Calculated properties

We ran HSE06 ΔSCF on r²SCAN+rVV10 geometries on a C atom (in C9H23HfN3; bonded to 3 H and N; C-N 1.46 Å) of the adsorbed product of the step O-Hf(NEtMe)3* + H → O-Hf(NEtMe)2(NMeCHMe)* + H2 (earlier: Hf(NEtMe)4 binds at O-H and loses NEtMe as HNEtMe) on OH-terminated α-cristobalite SiO2(101) bearing 4.9 single Si–OH groups per square nanometer (adsorbate coverage of 0.61 per nm²) (remark: its lab check passed, but had no case like this; the product may have lower forms) and found that its core-level C 1s binding energy (from the vacuum level of the adsorbate-free surface, calibrated to one measured line) is 291.21 eV.